magnesium scandium oxide (Mg2Sc2O5) [C2/c] | r2SCAN | volume 10.6 Å³ per atom
iridium silicide (IrSi64) [R-3m] | r2SCAN | magnetic moment 0.00 μB per atom
Ca27PdC26Se9 [P3m1] | B3LYP | magnetic moment 0.00 μB per atom
tantalum indium carbide (Ta5In2C4) [P-3m1], non-spin-polarized | r2SCAN | density 12.80 g/cm³ | cohesive energy 7.31 eV/atom | states at Fermi level 0.534 per eV per atom
ruthenium tin phosphide (Ru2SnP2) [I4/mmm] | r²SCAN+rVV10 | shear modulus 88 GPa | Young's modulus 225 GPa
magnesium cobalt iridium boride (Mg2CoIr5B2) [P4/mbm] | r2SCAN | density 14.16 g/cm³ | energy above competing phases -34 meV/atom | cohesive energy 6.05 eV/atom | states at Fermi level 0.35 per eV per atom
CdSnO4H2 [C2/m], scheme: MBD-FI, parts: layers | HSE06 without dispersion (on r²SCAN+rVV10's structures) | exfoliation energy in HSE06 without a dispersion term 42.9 meV/Å²
CdIn2GeN4 [Pmn21] | r2SCAN | volume 14.3 Å³ per atom
Gd7Cu16ZnO32 [P1] | HSE06 | calculated band gap 1.50 eV
BiInO4H2 [Cm] | r²SCAN+rVV10 | volume 12.5 Å³ per atom
CaTa4O11 [P6322] | r2SCAN | bulk modulus 189 GPa
sodium praseodymium yttrium oxide (Na3Pr2YO6) [C2/m] | HSE06 (remark: 4f levels left out) | calculated least direct gap 5.66 eV
GeTe3O8 [Ia-3] | HSE06 | calculated band gap 4.69 eV
WSi2P4 [R3m] | the study of doping limits (r²SCAN+rVV10, against HSE06's band edges) | p-type doping limit above the valence-band top -0.60 eV | n-type doping limit below the conduction-band bottom -0.85 eV
K5As4 [P1] | r²SCAN+rVV10 | shear modulus 7 GPa | Young's modulus 17 GPa
MgZn8GeF20 [C2/m] | HSE06 | calculated band gap with spin-orbit coupling 4.64 eV | density 4.59 g/cm³ | energy above competing phases 38 meV/atom